Calculated properties

Calculations on the (100) Al₃Ba₃N₅ surface in P-1, No. 2 with r²SCAN yield a surface formation energy of 0.6 J/m^2. With r²SCAN, we obtain for the (21-30) hexagonal PbPt surface a surface formation energy of 0.8 J/m^2.